Computed values

| Crystal | Case | Functional | Remark | Result |
|---|---|---|---|---|
| amorphous InGaZnO4 of low density (5.24 g/cm³) | O atom (of those within 4 Å) whose 1s level changes most at an O vacancy (charge +2) | LAK on r2SCAN geometries | such values missed their lab check; a learned potential made the glass; some sites aren't minima in HSE06; most sites include a lasting rearrangement of the glass | ¹⁷O C_Q magnitude (mean of 35 sites) 4.20 MHz; min abs(C_Q) of ¹⁷O over 35 sites 1.81 MHz; largest absolute ¹⁷O NQCC (C_Q) of 35 oxygen sites 6.61 MHz; standard deviation (1σ) of the magnitude of the ¹⁷O quadrupolar coupling constant C_Q over 35 sites 1.36 MHz; average absolute ¹⁷O quadrupole coupling constant C_Q for the 3 sites where O is bonded to 2 In and 1 Ga 4.73 MHz |
| amorphous mixed oxide of indium, gallium and zinc in the atomic proportions 4:1:1 | O atom (of those within 4 Å) whose 1s level changes most at an O vacancy holding one H (charge +1) | LAK on r2SCAN geometries | such values missed their lab check; a learned potential made the glass; some sites include a lasting rearrangement of the glass | ¹⁷O C_Q magnitude (mean of 21 sites) 3.25 MHz; min abs(C_Q) of ¹⁷O over 21 sites 0.72 MHz; largest absolute ¹⁷O NQCC (C_Q) of 21 oxygen sites 5.55 MHz; standard deviation (1σ) of the magnitude of the ¹⁷O quadrupolar coupling constant C_Q over 21 sites 1.38 MHz; average absolute ¹⁷O quadrupole coupling constant C_Q for the 4 sites where O is bonded to 2 In and 1 Ga 4.57 MHz; mean abs(C_Q) of ¹⁷O over 3 sites coordinated by 3 In 3.86 MHz |
| amorphous In-Ga mixed oxide with a molar In-to-Ga ratio of 3:1 | hydroxyl's O at an O vacancy holding two H (charge +2) | LAK on r2SCAN geometries | such values missed their lab check; a learned potential made the glass; some sites include a lasting rearrangement of the glass | ¹⁷O C_Q magnitude (mean of 8 sites) 5.29 MHz; min abs(C_Q) of ¹⁷O over 8 sites 3.66 MHz; largest absolute ¹⁷O NQCC (C_Q) of 8 oxygen sites 6.61 MHz; standard deviation (1σ) of the magnitude of the ¹⁷O quadrupolar coupling constant C_Q over 8 sites 0.98 MHz; average absolute ¹⁷O quadrupole coupling constant C_Q for the 4 sites where O is bonded to 2 In and 1 Ga 5.54 MHz; mean abs(C_Q) of ¹⁷O over 3 sites coordinated by 3 In 5.01 MHz |